Calculated properties

With r²SCAN+rVV10 on r²SCAN geometries, we obtain for the recoil ejection of Cl from the surface of Si(111), with one Cl on each top Si atom (kick along the outward normal to the Cl atom, which has 1 Cl-Si bond to the surface and is outermost, 1.15 nm² cell at 0 K) (remark: the same calculation in r2SCAN missed its lab check on differences between elements' cohesive energies) a frozen-atom removal energy (to take neutral Cl far away with every atom frozen) of 4.17 eV.